DFT results

MgIn8 [#139]; DFT-r2SCAN; width of the energy window where the principal components of Re ε differ in sign: 0.00 eV; metric chroma (C*): 0.0; lightness index L*: 96; a* (CIE 1976 L*a*b*): 0.00; CIELAB b*: 0.0; lowest plasma energy ħω_p over all polarisations: 7.90 eV
Ti3Mn2Rh [#123]; DFT-r2SCAN; width of the energy window where the principal components of Re ε differ in sign: 0.00 eV; metric chroma (C*): 2; lightness index L*: 78.2; a* (CIE 1976 L*a*b*): 2; CIELAB b*: 1; lowest plasma energy ħω_p over all polarisations: 3.27 eV